Calculations on NiAs-type ScTe (P63/mmc, No. 194) ((0001) in-plane biaxial strain of +2%) with PET-OMat-S (machine-learned potential) yield a volume of 26 Å³/atom.